{"compound": "CsCuS", "space_group": "Cmcm", "method": "DFT (r2SCAN)", "computed minimum vertical band gap [eV]": 1.815}
{"compound": "Hf2GeS4Se2", "space_group": "Cm", "system": "in the Hf2ZrS4Se2 lattice", "method": "r2SCAN+D3(BJ)", "computed minimum vertical band gap [eV]": 0.781}
{"compound": "PtN2", "space_group": "Pa-3", "system": "+0.8% biaxial strain in the (001) plane", "method": "hybrid DFT (HSE06)", "computed minimum vertical band gap [eV]": 2.450}
{"compound": "MgHgO2", "space_group": "R-3m", "system": "pressurized to 12 GPa", "method": "DD-r2SCANH", "computed minimum vertical band gap [eV]": 3.969}